According to r2SCAN+rVV10, Ni3Mg2P (R-3m, no. 166) has a shear modulus of 83 GPa and a Young's modulus of 209 GPa.
At the a hydrogen-like model (on r2SCAN+rVV10's band mass) level, interstitial Ag in In2AsP (P-4m2) (remark: a hydrogen-like estimate) shows a defect's donor level, below the conduction-band bottom of 0.00 eV and a defect's deepest level, from the nearer band edge of 0.00 eV.
At the r2SCAN, at 300 K with vibrations level, LaB2C (R-3m, no. 166) shows a volume at 300 K with vibrations by r2SCAN of 13.12 Å³ per atom.
According to r2SCAN, AlScMgO4 (P2/m, no. 10) has a shear modulus of 88 GPa and a Young's modulus of 226 GPa.
According to HSE06, SnTi2CaO6 (Pmn21, no. 31) has a calculated band gap of 2.2 eV.
According to r2SCAN, MgBaO2 (P3121, no. 152) has a depth of the self-trapped hole's level of 1.45 eV and a hole self-trapping energy of 0.54 eV.
At the r2SCAN+rVV10 level, Zn2SiTe4 (I-4, no. 82) shows a density of 5.46 g/cm³, an energy above competing phases of 14 meV/atom and a cohesive energy of 2.93 eV/atom.
At the r2SCAN+rVV10 level, PbS (Pnma, no. 62) shows an exfoliation energy of 29.8 meV/Å².
At the r2SCAN level, K6OI4 (R-3c) shows an energy of formation of -1.6 eV per atom.
According to r2SCAN+U, TiCrLiO4 (P4322, no. 95) has a calculated band gap of 2.6 eV.
According to r2SCAN+rVV10, Ga2CdCl8 (Pc, no. 7) has a volume of 26 Å³ per atom.
According to r2SCAN, AuPd2Hf2 (Cmcm, no. 63) has an adsorption energy of H by r2SCAN of -1.09 eV, an adsorption energy of N by r2SCAN of -1.96 eV and an adsorption energy of H less that of N by r2SCAN of 0.869 eV.